According to r2SCAN+rVV10, the band of the Si-N stretch of N bonded to two C and Si (mixed with the symmetric N-C stretch of CH3 bonded to N; motion of the slab's own bonds; one mode per cell) at the reacting site after the step SiMe3(NMe2) → SiMe3* + NMe2* on bare α-quartz SiO$_2$(0001) reconstructed with surface Si-O-Si bridges (cell area 1.4 nm²) (remark: the product may have lower forms) has an avg. bond length (stretching bonds) of 1.716 Å and a Cartesian interatomic force constant along the bond of 20.8 eV/Å².
According to rev-vdW-DF2, the band of the antisymmetric C-H stretch of CH3 bonded to Si (6 modes per cell) at the reacting site after the step SiHMe3 → SiMe3* + H* on Ir(111) with no preadsorbed species (cell area 1.0 nm²) (remark: such values missed their lab check in r2SCAN+rVV10; the product may have lower forms) has an intensity-weighted band centre (harmonic) of 2980 cm⁻¹.
At the DFT (r2SCAN) level, an O atom (bonded to 1 In and 3 Zn; 2.79 Å from the defect) at interstitial H (charge -1; as H on metal; nearest metals Zn at 1.6 Å, Zn at 1.7 Å, In at 3.1 Å, In at 3.4 Å and Zn at 3.4 Å) in a-InGaZnO (In:Ga:Zn = 5:1:6) (remark: such values missed their lab check; a learned potential made the glass; usually not the lowest form at this charge; includes a lasting rearrangement of the glass) shows an oxygen-17 quadrupolar coupling C_Q of 3.96 MHz and an EFG tensor asymmetry of 0.59.
According to PBEsol ΔSCF on r2SCAN+rVV10 geometries, an O atom (bonded to 2 H, and to Ga of the surface) of intact adsorbed H2O on clean (110)-oriented In$_{0.5}$Ga$_{0.5}$As surface (adsorbed at an areal density of 0.69/nm²) (remark: its lab check passed, but had no case like this; the alloy is an ordered stand-in) has an O 1s BE (vs. E$_{vac}$ of the adsorbate-free surface, one-point calibration to experiment) of 538.32 eV.
At the rev-vdW-DF2//r2SCAN+rVV10 level, the reaction As4(g) → As4* (adsorption of a growth species) on clean GaAs(110) surface (1.35 nm² surface cell) (remark: not checked against measurements) shows an E$_{ads}$ (negative for exothermic adsorption) of -0.68 eV.
At the r2SCAN ΔSCF on r2SCAN+rVV10 geometries level, a Si atom (in C4H13N2Si; bonded to H and 2 N, and to O of the surface) of the adsorbed product of the step O-H* + SiH(NMe2)3 → O-SiH(NMe2)2* + HNMe2 on hydroxylated α-Al$_2$O$_3$(0001) surface with 5.1 terminal and 5.1 bridging OH groups per nm² (adsorbed at an areal density of 0.73/nm²) (remark: not checked against measurements; the product may have lower forms) shows a Si 2p3/2 core-level shift relative to Si bonded to H and 3 N in gas-phase SiH(NMe2)3 of 0.41 eV, an initial-state part of the Si 2p3/2 shift (relative to Si bonded to H and 3 N in gaseous SiH(NMe2)3) of 1.07 eV and a final-state (screening) part of the Si 2p3/2 shift (relative to Si bonded to H and 3 N in gaseous SiH(NMe2)3) of -0.66 eV.
At the DFT (r2SCAN) level, P substituting for Mo at the (103)[010] symmetric tilt grain boundary in C11b MoSi2 (one solute atom per 0.99 nm²) (remark: not checked against measurements) shows a free-surface segregation energy ΔE$_{seg}$^FS in MoSi$_2$, relative to the solute on a substitutional bulk site, for the most stable site on either fracture surface (negative = segregation favored) of -4.85 eV.
At the DFT-LDA level, a parallel bilayer of Bi2Te3 in AbCaB BcAbC stacking (sites lettered from the bottom, anions in capitals) (remark: not checked against measurements) shows an energy relative to AbCaB CaBcA stacking of 196.98 meV per unit cell and an interlayer distance between facing atomic planes of 3.716 Å.
At the transition-state theory on RPBE//r2SCAN+rVV10 level, the reaction CH3* + H* → CH4(g) (recombinative desorption) at two top atoms that face each other across a trough (Al-CH3 and Sb-H) on otherwise clean (110)-oriented AlSb surface (1.61 nm² surface cell) (remark: r2SCAN+rVV10 missed its lab check on barriers) shows a decadic logarithm of the kinetic constant for passing over the barrier, k in s⁻¹, at 400 °C of 4.3, a decadic logarithm of the kinetic constant for passing over the barrier, k in s⁻¹, at 550 °C of 5.7 and a decadic logarithm of the kinetic constant for passing over the barrier, k in s⁻¹, at 700 °C of 6.7.
At the r2SCAN+rVV10 level, the band of the Al-O stretch of OH bonded to Al (mixed with the bend of OH bonded to Al; motion of the slab's own bonds; 4 modes per cell) at the reacting site before the step O-H* + MoO2Cl2 → O-MoO2Cl* + HCl on AlN(10-10), with one OH on each top Al and one H on each top N (0.9 nm² cell) shows a harmonic frequency ω of the band's lowest-frequency mode of 758 cm⁻¹ and a maximum harmonic wavenumber among the band's modes of 792 cm⁻¹.
According to rev-vdW-DF2, the band of the rock of SiH2 bonded to two Ge (one mode per cell) at the reacting site before the step SiH2* → SiH* + H* (bridging neighbouring atoms of two dimers in one row (Ge and Ge)) on otherwise clean Si(001)-2×1, with its top layer of Ge (2.4 nm² cell) (remark: not checked against measurements) has an infrared band strength per cell for out-of-plane polarisation of 0.7 km/mol.
According to r2SCAN+rVV10, polar orthorhombic (Pca21) ZrO$_2$ with Ce on 6.25% of the cation sites ((001) epitaxial film, biaxial strain of +3%, alloy modelled by one Zr$_{30}$Ce$_2$O$_{64}$ SQS, spatially uniform switching by oxygen transit through the metal planes, via Pbcm) (remark: this method missed its lab check; real films switch at far lower fields) has an ideal coercive field from the steepest point of the switching energy profile, forward of 13.1 MV/cm and a theoretical intrinsic coercivity from the steepest slope of the polarization-reversal path, backward of 13.0 MV/cm.
According to DFT (r2SCAN), an O atom (neighbours Ga at 1.91 Å (which has 4 O), In at 2.05 Å (5 O), In at 2.14 Å (5 O); 2.52 Å from the defect) at an O vacancy holding one H (charge -1; as H on metal; the missing O was bonded to 2 In, 1 Ga and 1 Zn; nearest metals Ga at 1.9 Å, Zn at 2.1 Å, In at 2.2 Å, In at 2.4 Å and In at 3.6 Å) in amorphous In-Ga-Zn oxide (In:Ga:Zn = 3:2:1) (remark: such values missed their lab check; a learned potential made the glass; it may ionize in a larger cell; metals trap two of the electrons, and in HSE06 such forms are almost never as stable as charge +1) has an oxygen-17 quadrupolar coupling C_Q of 3.50 MHz and an EFG tensor asymmetry of 0.44.
According to HSE06 on r2SCAN geometries, Tl-doped 3C-SiC (F-43m) with 3.12% of the Si sites substituted (1.5×10²¹ cm⁻³) (neutral dopants on a regular lattice, r2SCAN cell of the dopant-free crystal, SOC off) (remark: not checked against measurements; its carriers are neither clearly free nor bound) has a shift of the conduction band minimum on doping, referenced to the host atomic cores of 0.154 eV, a spectral weight retained by the conduction band edge of 94 %, a Tl contribution to the conduction band minimum of 3.1 % and a CB edge exchange splitting (minority spin minus majority spin) of 0.009 eV.
According to HSE06 ΔSCF on r2SCAN+rVV10 geometries, an N atom (in C8H26N4Sn; bonded to H, 2 C and Sn; donating an H bond to O; N-C 1.46 Å, N-Sn 2.30 Å) of reacted Sn(NMe2)4 (turned into C8H26N4Sn (with H2 from the slab, on Ge)) on Si$_{0.5}$Ge$_{0.5}$(100) with OH and H coadsorbed at the Si and Ge sites, respectively, of every dimer, on alternate sides of the row (adsorbed at an areal density of 0.82/nm²) (remark: its lab check passed, but had no case like this; one random arrangement of the alloy; other products may be lower) has a N 1s BE (vs. E$_{vac}$ of the adsorbate-free surface, one-point calibration to experiment) of 403.89 eV.
At the r2SCAN ΔSCF level, an O atom (neighbours Ga at 1.86 Å (which has 4 O), Ga at 1.86 Å (4 O), Ga at 1.93 Å (4 O)) in Ga$_2$O$_3$ in the amorphous phase (quenched, defect-free, sample ID 6) (remark: not checked against measurements; a learned potential made the glass) shows a XPS chemical shift ΔE$_b$ of the O 1s level relative to its mean in the defect-free film of 0.63 eV.
According to hybrid DFT (HSE06), $\mathrm{Ba_{Hf}}$ in m-HfO$_2$ (charge -1, spin 1/2, about C1 symmetry, nucleus: O with 1 O at 2.04 Å and 4 Hf at 2.12 to 2.75 Å, with the most spin) (remark: this charge is never the stable one) has a p-orbital spin population in the atom's PAW sphere of 0.453 electrons.
According to DFT (PBEsol), migration of the Ni interstitial in α-quartz GeO$_2$ (path: the lowest for long-range travel along one line, charge +2) (remark: a rival form or path lies close; not checked against measurements) has a migration volume (positive if pressure raises the barrier) of 1.4 Å³.
According to DFT (PBEsol), $\mathrm{F_{O}}$–$\mathrm{Vac_{O}}$ in rock-salt MgO (at the energy minimum of the migration path) (remark: the pair may not be bound; not checked against measurements) has a relaxation volume at charge +3, Fermi level at the top of the valence band of 11.2 Å³ and a ΔV$_{rel}$ (q = +3, E$_F$ = E$_C$) of 40.5 Å³.
At the rev-vdW-DF2 level, Zn(C$_2$H$_5$)$_2$ adsorbed at Ru(0001) with 3.1 nm⁻² of pre-adsorbed Me-amd (1.59 nm² cell, Me-amd: N,N'-dimethylacetamidinate) shows an adsorbate net charge from Bader charge analysis of -0.26 e, an adsorption-induced work function change of 0.27 eV and a highest harmonic vibrational frequency of the adsorbate of 3018 cm⁻¹.
According to PBEsol on HSE06 geometries, $\mathrm{Ti_{Ga}}$ in zinc-blende GaP (charge -1, spin 1, about Td symmetry, nucleus: Ga with 4 P at 2.35 to 2.36 Å, 7.72 Å from the atom with the most spin, mean of 12 alike) has a Voronoi atomic spin population ρ of 0.002 electrons.
According to RPBE+D4, bulk diffusion of Mg in Cu (remark: the same calculation in r2SCAN missed its lab check) has a substitutional Mg energy relative to the most stable Mg site there of 0.00 eV and a relative energy of the substitutional Mg–vacancy pair on Cu sites, referenced to the most stable Mg state there of 1.54 eV.
According to ωB97M-V/C-PCM//B3LYP-D4, the B–O scission in [B(OH)$_3$–OSiH$_3$]⁻ by HF in aqueous solution (BSG cluster model) (explicit solvation by 3 extra waters, 1 molar etchant, dissociative channel) (remark: this method missed its lab check; the change with temperature is unreliable) has a decadic logarithm of the Eyring–Polanyi rate per bond in s⁻¹ at 80 °C with etchant at 1 mol dm⁻³ of 7.2.
According to harmonic transition-state theory on rev-vdW-DF2, CH$_3$CCH* → CH$_2$CCH* + H* on θ-CuAl$_2$(101) (Al/Cu-terminated) (remark: this method missed its lab check on barriers) has a log10(k$_1$/s⁻¹), forward step, T = 200 °C of -1.9, a log10(k$_1$/s⁻¹), forward step, T = 300 °C of 0.7, a log10(k$_1$/s⁻¹), forward step, T = 400 °C of 2.5, a log10 of the reverse reaction rate per site in s⁻¹ at unit coverages and 300 °C of 3.9 and a log10 of the reaction probability per incident gas molecule at 300 °C of -0.4.